DFT results

r2SCAN predicts that WCo2B4 (Immm) has a volume of 8 A^3/atom.

r²SCAN shifted to the HSE06 gap + spin-orbit coupling predicts that Fr4PoS (P4/mmm) has a refractive index extrapolated to infinite wavelength of 2.06, an electronic dielectric constant of 4.25, a real part of the complex refractive index at 589 nm of 2.31, a birefringence Δn at long wavelengths of 0.031, a Δn(589 nm) of 0.114 and an optical absorption edge at 1 μm⁻¹ (direct transitions only) of 1.80 eV.

r²SCAN+rVV10 predicts that ordered NaI0.2Br0.8 (I4/mmm) has an energy above the ground-state hull of 14 meV/atom, a cohesive energy of 3.03 eV per atom, a theoretical density of 3.43 g/cm^3 and an E_form (SOC) of -1.715 eV per atom.

r2SCAN gives Sr3Au3Al2 (Cmcm) a stiffness matrix element C44 of 18.6 GPa, a stiffness matrix element C55 of 16.2 GPa and a stiffness matrix element C66 of 18.7 GPa.